Computed values

[GGA-PBEsol] HfTi2AlN [Cmcm], neutral Hf vacancy, 30-atom cell, from the pure elements: energy of formation = 3.96 eV
[PET-OMat-S (machine-learned potential)] tetragonal Ca₂Ni₃CuGa₄ [P4̄m2, #115], neutral Ni antisite on the Ga site (NiGa) (site 3 of 3), 30-atom supercell, referenced to the pure elements: energy of formation = 1.03 eV
[r²SCAN] CuMn4GaSe8 [I-4m2], neutral Mn vacancy, 28-atom cell, from the pure elements: energy of formation = 3.04 eV
[PET-OMAD-S (machine-learned potential)] tetragonal Ca₂Cu₄ZnGa₃ [P4̄m2, #115], neutral Ga vacancy defect (VGa) (5-fold site), 30-atom supercell, referenced to the pure elements: energy of formation = 1.61 eV
[LDA] rhombohedral Sc₂Pt₃Al [R3̄m, #166], neutral O interstitial (Oᵢ), 24-atom supercell, referenced to the pure elements (remark: doubtful: it includes the strain energy of another functional's geometry): energy of formation = -3.74 eV
[PET-OMat-S (machine-learned potential)] Ga2PAs [P21/m], neutral As vacancy, 32-atom cell, from the pure elements: energy of formation = 2.20 eV
[GGA-PBEsol] monoclinic Sr₃Pt₇Zn₂ [C2/m, #12], neutral interstitial Zn (Znᵢ), 48-atom supercell, referenced to the pure elements: energy of formation = 2.41 eV
[MACE-MPA-0 (machine-learned potential)] Pt5SSe9 [P3m1], neutral Se vacancy (site 9 of 9), 60-atom cell, from the pure elements (remark: doubtful: it includes the strain energy of another functional's geometry): energy of formation = 1.47 eV
[AM05] Cd2Hg3ZnSe6 [P3m1], neutral Se-on-Hg antisite (site 3 of 3), 36-atom cell, from the pure elements (remark: doubtful: it includes the strain energy of another functional's geometry): energy of formation = 1.74 eV
[GGA-PBEsol] orthorhombic Ga₇As₅Sb₂ [Imm2, #44], neutral Sb antisite on the As site (SbAs) (site 3 of 3), 28-atom supercell, referenced to the pure elements: energy of formation = 0.46 eV
[r2SCAN+SOC] Mg2Au2Ag [P4/mbm], neutral Au-on-Mg antisite, 30-atom cell, from the pure elements (remark: doubtful: it includes the strain energy of another functional's geometry): energy of formation = 1.10 eV
[r²SCAN] YCuSi [P4/nmm], neutral Y vacancy, 24-atom cell, from the pure elements: energy of formation = 3.83 eV